Calculated properties

- reaction of SiH2Cl2 with CH3C(O)OH to form SiH2ClOC(CH3)(O) and HCl in the gas phase: CCSD(T)//ωB97X-D3(BJ) enthalpy of reaction at 298 K -2.4 kJ/mol
- clean Ru(0001) surface, band of the bend of CH bonded to two C and Ru (mixed with the C-C stretch of CH bonded to two C and Ru; C-C stretch of CH bonded to two C; the 4th highest in wavenumber of 6 such; 2 modes per cell) at the reacting site before the step C5H5* + H* → CpH (earlier: CpH dissociates at a bond to H), cell covering 1.0 square nanometres: rev-vdW-DF2 (remark: such values missed their lab check in r2SCAN+rVV10) intensity-weighted band center in the harmonic approximation 932 cm^-1
- TiN(001)/m-HfO2(010)/TiN(001) stack, O atom (bonded to 3 Hf at 2.02 to 2.13 Å; 2.7 Å from the defect's centre; 4.5 Å into the monoclinic HfO2(010) from the electrode's outer plane) at interstitial C (2.1 Å into the monoclinic HfO2(010) from the electrode's outer plane) in a stack: PBEsol ΔSCF on r2SCAN geometries (remark: atoms' shifts narrowly missed their lab check; one small model of the interface; the stack has a lower, rebuilt form; includes a wider rearrangement of the stack; atoms move off their sites; the shift's zero is unsure by a few tenths of an eV) O 1s binding energy shift referenced to the average in defect-free monoclinic HfO2(010) at 3–5.5 Å from the metal -0.67 eV, O 1s core-level shift in the initial-state approximation, referenced to the average over sites 3–5.5 Å from the metal in defect-free m-HfO2(010) -0.65 eV, core-hole screening contribution to the O 1s BE shift, referenced to the average over sites 3–5.5 Å from the metal in defect-free m-HfO2(010) -0.02 eV
- a-SiOCN containing 11 at.% H (Si40O40N18C10H14 cell), reaction Si-C + H2S → Si-SH + H-C of one molecule with one Si-C bond, single bond site chosen for a low-lying transition state (Si–C, 2.03 Å), Si attacked with 1 O, 1 N and 2 C bonded, C leaving with 4 Si bonded at 99°, 115° and 116° to the bond: r2SCAN+rVV10 (remark: barely checked against measurements; the glass is a bond-switching model; probably about 0.2 eV too low, to judge by coupled cluster on molecules; the highest of 2 saddles) transition-state energy relative to the gas-phase molecule and pristine glass 1.39 eV, activation energy relative to the molecule's lowest-energy state next to the bond 1.95 eV
- H at an interstitial site in amorphous In-Zn oxide (In:Zn = 1:2 at. ratio), S3 (156-atom structural model): HSE06 (relaxed in HSE06) + transition-state theory with r2SCAN prefactors (remark: a learned potential made the glass; the activation energy is too high, to judge by measurements) Arrhenius activation energy of the defect diffusivity (q = +1, 100–400 °C) 1.10 eV, log10 D0 (cm²/s), q = +1, 100–400 °C -1.6
- Ti substituted for one N atom 2.1 Å below the TiN(100) surface, Ti displaced from the lattice site after relaxation: rev-vdW-DF2 (remark: this method missed its lab check on pure metals; metastable, as a structure with a displaced host atom lies over 1 eV lower) substitution energy of Ti for N, Ti from solid Ti, N returned to gaseous NH3 minus 3/2 H2 9.02 eV
- zinc-containing Σ = 3 (111)[1-10] symmetrical tilt (coherent twin) boundary in face-centred cubic Ir, taking the place of iridium atoms, 5.21 solute atoms per square nanometre: PBEsol + Landauer transport (remark: the same calculation in r2SCAN missed its lab check on pure metals' clean boundaries; may not be converged) solute contribution to the specific grain boundary resistance 0.491 fΩ m², ASR (area-specific resistance) 0.587 fΩ m², mean electron reflection probability 53.0 %, ballistic Landauer conductance per unit area 0.9020 ×10¹⁵ S/m²
- the transition state of the gas-phase ligand exchange Cu(P(CH3)3)(acac) + Al(CH3)3 → Cu(P(CH3)3)(CH3) + Al(acac)(CH3)2, singlet path; acac: acetylacetonate: ωB97X-D3(BJ) forming Al–O bond length 1.82 Å, forming-bond Al-O Mayer BO 0.96